{"compound": "hafnium rhodium silicide (HfRhSi2)", "space_group": "Pmn2_1, #31", "method": "PET-OMat-S (machine-learned potential)", "remark": "without LO-TO splitting", "top optical phonon [cm-1]": 374}
{"compound": "HfTiAu2 intermetallic", "space_group": "P4mm, #99", "system": "at 10 GPa", "method": "PET-OMat-S (machine-learned potential)", "remark": "without LO-TO splitting", "top optical phonon [cm-1]": 268}
{"compound": "hafnium carbide (Hf3C)", "space_group": "Immm, #71", "system": "on the lattice of Ti3C", "method": "DFT (PBEsol)", "remark": "without LO-TO splitting", "top optical phonon [cm-1]": 821}
{"compound": "VSiC2", "space_group": "R3m, #160", "method": "PET-MAD-S 1.6 (machine-learned potential)", "remark": "without LO-TO splitting", "top optical phonon [cm-1]": 771}
{"compound": "barium strontium silicide (BaSrSi)", "space_group": "F-43m, #216", "method": "DFT (r2SCAN)", "remark": "without LO-TO splitting", "top optical phonon [cm-1]": 173}
{"compound": "BiO2", "space_group": "C2/c", "system": "+1% uniaxial strain along [001]", "method": "DFT (PBEsol)", "remark": "without LO-TO splitting", "top optical phonon [cm-1]": 637}
{"compound": "PoAlGaS4", "space_group": "I-4, #82", "method": "r2SCAN+D4", "remark": "without LO-TO splitting", "top optical phonon [cm-1]": 479}
{"compound": "rubidium cesium bromide (RbCsBr2)", "space_group": "R-3m, #166", "method": "DFT-LDA", "remark": "without LO-TO splitting", "top optical phonon [cm-1]": 94}
{"compound": "Mg2HfO4", "space_group": "Pbam", "method": "DFT (PBEsol)", "remark": "without LO-TO splitting", "top optical phonon [cm-1]": 717}
{"compound": "TiZrCGe", "space_group": "P-6m2, #187", "method": "MACE-MPA-0 (machine-learned potential)", "remark": "without LO-TO splitting", "top optical phonon [cm-1]": 507}
{"compound": "In2Ga2N3As", "space_group": "Pmm2, #25", "system": "+3.6% biaxial strain in the (010) plane", "method": "DFT (PBEsol)", "remark": "without LO-TO splitting", "top optical phonon [cm-1]": 527}
{"compound": "RbAsS2", "space_group": "Cc", "system": "+2% biaxial strain in the (010) plane", "method": "DFT (r2SCAN)", "remark": "without LO-TO splitting", "top optical phonon [cm-1]": 436}
{"compound": "lutetium tantalum sulfide (LuTaS4)", "space_group": "C2/c, #15", "system": "+1% uniaxial strain along [001]", "method": "DFT (PBEsol)", "remark": "without LO-TO splitting", "top optical phonon [cm-1]": 431}
{"compound": "tetragonal MoGe2", "system": "+3% shear strain between [001] and [100]", "method": "hybrid DFT (HSE06)", "remark": "without LO-TO splitting", "top optical phonon [cm-1]": 280}
{"compound": "YScO2S", "space_group": "P4mm", "method": "DFT (PBEsol)", "remark": "without LO-TO splitting", "top optical phonon [cm-1]": 572}
{"compound": "Mg3Cu2Sn intermetallic", "space_group": "P4/mmm, #123", "method": "hybrid DFT (HSE06)", "remark": "without LO-TO splitting", "top optical phonon [cm-1]": 249}